First-principles data

formula	case	method	remark	result
amorphous SiO2 with a surface OH density of 4.1 nm⁻²	band of the O-H stretch of OH bonded to Si (2 modes per cell) at the reacting site before the step O-H* + SiMe3(OEt) → O-SiMe2(OEt)* + CH4, 1.5 nm² cell	rev-vdW-DF2	one small patch, and a learned potential made the glass	average interatomic distance in the bonds that stretch 0.970 Å
Ir(111) with no preadsorbed species	band of the Ir-C stretch of CH3 bonded to Ir (one mode per cell) at the reacting site after the step GaMe3 → GaMe2* + Me*, 1.0 nm² cell	r2SCAN+rVV10	the product may have lower forms	average interatomic distance in the bonds that stretch 2.121 Å; bond-parallel Cartesian force constant k∥ between the two bonded atoms 7.8 eV/Å²
Si(100)-(2×1) surface made up of H–Si–Si–NH2 dimers with all NH2 groups on one side of the row	band of the Si-N stretch of NH2 bonded to Si (2 modes per cell) at the reacting site before the step N-H* + Hf(NEtMe)4 → N-Hf(NEtMe)3* + HNEtMe, 1.2 nm² cell	rev-vdW-DF2	-	average interatomic distance in the bonds that stretch 1.758 Å
W(110) with no preadsorbed species	band of the Mo-Cl stretch of Cl bonded to Mo (one mode per cell) at the reacting site after the step MoO2Cl2 → MoO2Cl* + Cl*, 1.1 nm² cell	rev-vdW-DF2	the product may have lower forms	average interatomic distance in the bonds that stretch 2.295 Å
amorphous InGaZnO4 with a surface OH density of 6.9 nm⁻²	band of the O-H stretch of hydrogen-bonded OH bonded to two Zn (one mode per cell) at the reacting site after the step O-H* + O-ZnEt* → (O)2Zn* + C2H6 (earlier: ZnEt2 binds at O-H and loses Et as C2H6), 1.2 nm² cell	rev-vdW-DF2	one small patch, and a learned potential made the glass; the product may have lower forms	average interatomic distance in the bonds that stretch 0.984 Å
bare GaN(10-10)	band of the symmetric Si-C stretch of CH3 bonded to Si (one mode per cell) at the reacting site after the step SiMe3(NMe2) → SiMe3* + NMe2*, 1.0 nm² cell	rev-vdW-DF2	the product may have lower forms	average interatomic distance in the bonds that stretch 1.902 Å
hydroxylated monoclinic HfO2(001), with 7.6 bridging OH per nm²	band of the symmetric Mo-O stretch of O bonded to two Hf and Mo (one mode per cell) at the reacting site after the step O-H* + O-MoO2Cl* → (O)2MoO2* + HCl (earlier: MoO2Cl2 binds at O-H and loses Cl as HCl), 1.1 nm² cell	DFT (PBEsol)	the product may have lower forms	average interatomic distance in the bonds that stretch 1.953 Å
β-Si3N4(0001) (NH2: 6.0 nm⁻², NH: 6.0 nm⁻²)	band of the antisymmetric N-H stretch of NH2 bonded to Hf (the higher in wavenumber of 2 such; one mode per cell) at the reacting site before the step N-HfCl(NH2)2* + NH3 → N-Hf(NH2)3* + HCl (earlier: HfCl4 binds at N-H and loses Cl as HCl, then NH3 replaces the grafted group's Cl with NH2, releasing HCl (twice)), 1.5 nm² cell	r2SCAN+rVV10	-	average interatomic distance in the bonds that stretch 1.012 Å; bond-parallel Cartesian force constant k∥ between the two bonded atoms 41.7 eV/Å²
hydroxyl-terminated α-Al2O3(0001) (15.3 μ-OH/nm²)	band of the symmetric Mo-Cl stretch of Cl bonded to Mo (mixed with the motion of the slab's own bonds; one mode per cell) at the reacting site before the step O-MoCl4* + H2O → O-MoCl3(OH)* + HCl (earlier: MoCl5 binds at O-H and loses Cl as HCl), 1.4 nm² cell	rev-vdW-DF2	-	average interatomic distance in the bonds that stretch 2.338 Å
Ge(100)-(2×1) with the dangling bond of each dimer atom saturated by H	band of the Ge-N stretch of N bonded to two C and Ge (mixed with the motion of the slab's own bonds; the lower in wavenumber of 2 such; one mode per cell) at the reacting site after the step Ge-H* + Hf(NEtMe)4 → Ge-NEtMe* + HfH(NEtMe)3, 1.3 nm² cell	r2SCAN+rVV10	the product may have lower forms	average interatomic distance in the bonds that stretch 1.860 Å; bond-parallel Cartesian force constant k∥ between the two bonded atoms 14.8 eV/Å²; share of the assigned vibration in the band 38 %
Ru(0001) with no preadsorbed species	band of the antisymmetric C-H stretch of CH3 bonded to N (2 modes per cell) at the reacting site after the step SiMe3* → SiMe2* + Me* (earlier: SiMe3(NMe2) dissociates at its bond to NMe2), 1.0 nm² cell	DFT (PBEsol)	the product may have lower forms	average interatomic distance in the bonds that stretch 1.109 Å
OH/H-terminated AlN(10-10) (one OH on each surface Al, one H on each surface N)	band of the symmetric Mo-O stretch of O bonded to Mo (one mode per cell) at the reacting site after the step O-H* + MoO2Cl2 → O-MoO2Cl* + HCl, 0.9 nm² cell	r2SCAN+rVV10	the product may have lower forms	average interatomic distance in the bonds that stretch 1.690 Å; bond-parallel Cartesian force constant k∥ between the two bonded atoms 47.8 eV/Å²
Mo(110) with no preadsorbed species	band of the C-H stretch of CH3 bonded to Ga and Mo (the higher in wavenumber of 2 such; one mode per cell) at the reacting site after the step GaMe3 → GaMe2* + Me*, 1.1 nm² cell	r2SCAN+rVV10	the product may have lower forms	average interatomic distance in the bonds that stretch 1.094 Å; bond-parallel Cartesian force constant k∥ between the two bonded atoms 30.3 eV/Å²
H-saturated Si0.5Ge0.5(100)-(2×1) with one H per dimerized surface atom	band of the C-H stretch of CH2 bonded to C and N (mixed with the symmetric C-H stretch of CH3 bonded to N; the lower in wavenumber of 2 such; 3 modes per cell) at the reacting site after the step Si-H* + Hf(NEtMe)4 → Si-Hf(NEtMe)3* + HNEtMe, 1.2 nm² cell	r2SCAN+rVV10	one random arrangement of the alloy; the product may have lower forms	average interatomic distance in the bonds that stretch 1.102 Å; bond-parallel Cartesian force constant k∥ between the two bonded atoms 27.2 eV/Å²; share of the assigned vibration in the band 66 %
bare Rh(111)	band of the antisymmetric Mo-O stretch of O bonded to Mo and Rh (one mode per cell) at the reacting site before the step MoO2Cl* → MoO2* + Cl* (earlier: MoO2Cl2 dissociates at its bond to Cl), 1.0 nm² cell	DFT (PBEsol)	-	average interatomic distance in the bonds that stretch 1.765 Å